Fm-3m Al(110) on Pm-3m LaSn3(110) was studied in r2SCAN+rVV10, where its work of separation equals 1.47 J/m², its smallest cross-interface atomic separation equals 2.77 Å and its contact potential difference (CPD) equals 0.706 eV.
Within r2SCAN+rVV10, the lanthanum hexaboride (111) (Pm-3m)/InSiTe3(0001) (P-31m) interface (remark: this method failed a lab check: work of separation) is found to have a work of separation of 0.436 J/m².